DFT results

Crystal & Symmetry & System & Functional & Remark & Result \\
\hline
ferroelectric orthorhombic hafnium dioxide & - & Sr_Hf-Al_Hf associate & PBE0 & the host may rearrange around Al_Hf–Sr_Hf(-1) & binding energy (> 0 is attractive) for Al_Hf⁻¹ + Sr_Hf⁰ -> (Al_Hf–Sr_Hf)⁻¹ 1.49 eV \\
monoclinic ZrO2 & P21/c & La on Zr's site next to Sc on Zr's site & PBE0 & the host may rearrange around La_Zr–Sc_Zr(0) & binding energy (> 0 is attractive) for La_Zr⁰ + Sc_Zr⁰ -> (La_Zr–Sc_Zr)⁰ 1.40 eV \\